formula  symmetry  theory  result  experiment
tetragonal Ag2AlTi2  I4/mmm, #139  DFT-r2SCAN  mass per unit volume 6.72 g/cc; energy above the lowest-energy combination of other phases 41 meV per atom; atomization energy per atom 3.91 eV atom⁻¹; DOS at the Fermi level 0.63 per eV per atom  -
tetragonal BrLaN2Th  I4mm, #107  r2SCAN+rVV10  mass per unit volume 7.12 g/cc; atomization energy per atom 6.34 eV atom⁻¹  -
K2SnI6  I4/m  r2SCAN+rVV10  mass per unit volume 4.38 g/cc; energy above the lowest-energy combination of other phases 12 meV per atom; atomization energy per atom 2.53 eV atom⁻¹  -
rhombohedral HgO6SrTi2  R3, #146  DFT-r2SCAN  mass per unit volume 6.80 g/cc; energy above the lowest-energy combination of other phases 47 meV per atom; atomization energy per atom 5.63 eV atom⁻¹  -
tetragonal Br4HgTl3  P4/mmm, #123  r2SCAN+rVV10  mass per unit volume 7.37 g/cc; energy above the lowest-energy combination of other phases 76 meV per atom; atomization energy per atom 2.48 eV atom⁻¹; DOS at the Fermi level 0.05 per eV per atom  -
RhCuH2  P-4m2  DFT-r2SCAN  mass per unit volume 8.51 g/cc; energy above the lowest-energy combination of other phases 33 meV per atom; atomization energy per atom 3.49 eV atom⁻¹; DOS at the Fermi level 0.18 per eV per atom  -
orthorhombic SiV  Cmcm, #63  DFT-r2SCAN  mass per unit volume 5.04 g/cc; energy above the lowest-energy combination of other phases 132 meV per atom; atomization energy per atom 5.09 eV atom⁻¹; DOS at the Fermi level 0.74 per eV per atom  -
tetragonal Cu5Ga4Li5Zn6  I-4, #82  DFT-r2SCAN  mass per unit volume 6.44 g/cc; energy above the lowest-energy combination of other phases 63 meV per atom; atomization energy per atom 2.55 eV atom⁻¹; DOS at the Fermi level 0.21 per eV per atom  -
monoclinic FeNiSi2  P21, #4  DFT-r2SCAN  mass per unit volume 6.59 g/cc; energy above the lowest-energy combination of other phases -12 meV per atom; DOS at the Fermi level 0.05 per eV per atom  -
tetragonal Ge3HoPd4  P4/mmm, #123  DFT-r2SCAN  mass per unit volume 9.65 g/cc; energy above the lowest-energy combination of other phases 48 meV per atom; DOS at the Fermi level 0.49 per eV per atom  -
triclinic tungsten thiotetrachloride (WSCl4)  P-1, #2  r2SCAN+rVV10  mass per unit volume 3.87 g/cc; energy above the lowest-energy combination of other phases 3 meV per atom; atomization energy per atom 3.81 eV atom⁻¹  density 3.76 g/cm³ (single crystal, X-ray density, X-ray diffraction)
monoclinic Ba2Ge3Te  P21/m, #11  r2SCAN+rVV10  mass per unit volume 4.64 g/cc; atomization energy per atom 3.98 eV atom⁻¹; DOS at the Fermi level 0.306 per eV per atom  -
KNaSe  Pnma  r2SCAN+rVV10  mass per unit volume 2.85 g/cc; energy above the lowest-energy combination of other phases -44 meV per atom; atomization energy per atom 2.90 eV atom⁻¹  -
orthorhombic cobalt oxyhydroxide (CoO2H)  Pnnm, #58  r2SCAN+U  mass per unit volume 5.61 g/cc; energy above the lowest-energy combination of other phases 20 meV per atom  CoO2H (heterogenite, R-3m): density 4.931 g/cm³ (calculated from X-ray cell)
monoclinic CCl4Hf4N  P2/m, #10  r2SCAN+rVV10  mass per unit volume 8.38 g/cc; energy above the lowest-energy combination of other phases 44 meV per atom; atomization energy per atom 6.26 eV atom⁻¹; DOS at the Fermi level 0.31 per eV per atom  -
rhombohedral CaH4Hf  R-3m, #166  DFT-r2SCAN  mass per unit volume 6.05 g/cc; energy above the lowest-energy combination of other phases 20 meV per atom; atomization energy per atom 3.55 eV atom⁻¹; DOS at the Fermi level 0.15 per eV per atom  -
monoclinic NaSH·H2O  Cc, #9  DFT-r2SCAN  mass per unit volume 1.39 g/cc; energy above the lowest-energy combination of other phases -2 meV per atom; atomization energy per atom 3.24 eV atom⁻¹  -
rhombohedral F6HfHg  R-3, #148  DFT-r2SCAN  mass per unit volume 6.32 g/cc; energy above the lowest-energy combination of other phases 44 meV per atom; atomization energy per atom 4.62 eV atom⁻¹  -
Tm2AlB6  Pbam  DFT-r2SCAN  mass per unit volume 7.62 g/cc; energy above the lowest-energy combination of other phases -5 meV per atom; DOS at the Fermi level 0.19 per eV per atom  -
alpha-cristobalite silica  P41212, #92  r2SCAN+rVV10  mass per unit volume 2.47 g/cc; energy above the lowest-energy combination of other phases 16 meV per atom; atomization energy per atom 6.54 eV atom⁻¹  density 2.3 g/cm³ (low cristobalite, 296 K), cohesive energy 1855.3 kJ/mol (α-cristobalite, 298 K, enthalpy of atomisation from thermochemical data)
trigonal PdTe3Tl2  P-3m1, #164  DFT-PBEsol  mass per unit volume 8.93 g/cc; DOS at the Fermi level 0.47 per eV per atom  -
monoclinic Bi2RbS4Tl  C2, #5  DFT-r2SCAN  mass per unit volume 5.50 g/cc; energy above the lowest-energy combination of other phases 54 meV per atom; atomization energy per atom 3.05 eV atom⁻¹  -
tetragonal Ga2LaRh2  P4/nmm, #129  r2SCAN+rVV10  mass per unit volume 8.64 g/cc; energy above the lowest-energy combination of other phases 14 meV per atom; atomization energy per atom 5.27 eV atom⁻¹; DOS at the Fermi level 0.46 per eV per atom  -
BaSrAl2Si2  Pmm2  DFT-r2SCAN  mass per unit volume 3.50 g/cc; energy above the lowest-energy combination of other phases 9 meV per atom; atomization energy per atom 3.85 eV atom⁻¹; DOS at the Fermi level 0.45 per eV per atom  -